r2SCAN meta-GGA run on Ba4AsI5 (Immm) (remark: doubtful) finished: effective mass of electrons = 0.51 m_0
SCAN run on SiGeO4 (P21/c) finished: effective mass of electrons = 0.38 m_0
HSE06+D3 run on C2N4O4S3 (C2/c), at 1.5 GPa finished: effective mass of electrons = 2.93 m_0
r2SCAN meta-GGA run on orthorhombic GaAlLi2K4P4 (I222, no. 23), pressurized to 6 GPa (remark: doubtful) finished: effective mass of electrons = 0.79 m_0
HLE16 run on monoclinic Pb5Mg2S5Se2 (Cm, no. 8), uniaxially strained by -3% along [010] finished: effective mass of electrons = 0.38 m_0
MGGAC run on orthorhombic SnAg2S2Te (Imm2, no. 44) finished: effective mass of electrons = 0.16 m_0
DFT-LDA run on monoclinic C3H8ClNO4 (P2_1/c, no. 14) finished: effective mass of electrons = 1.38 m_0
r2SCAN+D3(BJ) run on triclinic C9H5N (P-1, no. 2), +0.75% (001) biaxial strain finished: effective mass of electrons = 2.04 m_0